With r2SCAN shifted to the HSE06 gap, we obtain for Ni2PdRb2S4 [Fmmm, No. 69] a calculated absorption edge offset above Eg of 0.31 eV, a photon energy at which the direct absorption coefficient reaches 10 μm⁻¹ of 2.78 eV, an α_direct at λ = 589 nm of 0.00 per μm and a maximum theoretical PV efficiency for a 0.5-micrometer-thick absorber (direct absorption only) of 11.2 %.

With r²SCAN, we obtain for BaMg4Zn2 [Cmmm, No. 65] a dNN(Zn–Zn) of 2.69 Å, a Mg–Zn nearest-neighbor distance of 2.84 Å and a Ba–Zn nearest-neighbor distance of 3.53 Å.

With r2SCAN+rVV10, we obtain for C13H16N2O3 [P-1, No. 2] a B/G ratio of 3.01, a longitudinal speed of sound of 4.01 km/s, a vt of 1.93 km/s, an average sound velocity of 2.17 km/s, a T_Debye of 317 K and a κph,min of 1.1 W/m·K.

Calculations on Ba2CuPt4Zn3 [P-4m2, No. 115] with r²SCAN yield a calculated electronic band gap Eg with SOC included of 0.00 eV.

Calculations on Ge3I2Se2 [C2/m, No. 12] with r2SCAN+rVV10 yield a Ge 4s electron count per atom (filled states) of 1.9, an occupied Ge 4s band center relative to the valence band maximum of -7.18 eV, a Ge 4p electron count per atom (filled states) of 1.9, a Se 4p electron count per atom (filled states) of 4.4, an occupied Se 4p band center relative to the valence band maximum of -3.28 eV and an I 5p electron count per atom (filled states) of 5.1.

Calculations on Ta6CrAl [Pm-3] with r²SCAN yield a 450 nm reflectance of 59 %, a 550 nm reflectance of 62 %, a 633 nm reflectance of 68 % and a 650 nm reflectance of 68 %.

Calculations on In8Sn2Bi [C2/m] with r²SCAN yield a DOS at EF with SOC of 0.47 per eV per atom.

With r2SCAN+rVV10, we obtain for RbK2Cu3Sb2 [R-3m] a basal-plane hole effective mass of 1.3 m_e and a mh* along c of 0.49 m_e.

Calculations on SbSe2 [Cmcm, No. 63] with r2SCAN+rVV10 yield a N(EF) of 0.44 per eV per atom.

Calculations on Co4Ge4La3 [C2/m, No. 12] with r²SCAN yield a ρλ product along the least favorable axis of 106 ×10⁻¹⁶ Ω m².

With r2SCAN+rVV10 shifted to the HSE06 gap, we obtain for C13H9ClN2O2S [P-1, No. 2] an index of refraction at 589 nm along a principal axis tilted 25° from b of 1.57, a refractive index at 41° from [001] at a wavelength of 589 nm of 2.02 and a real part of the refractive index at 589 nm with the electric field 52° off the a axis of 2.23.

Calculations on Al10CeMn2 [Cmcm, No. 63] with r²SCAN yield a Ce-5d N(EF) per eV per Ce atom of 0.48, a Ce-4f N(EF) per eV per Ce atom of 1.96, a Mn-3d N(EF) per eV per Mn atom of 0.88 and an Al-3p N(EF) per eV per Al atom of 0.18.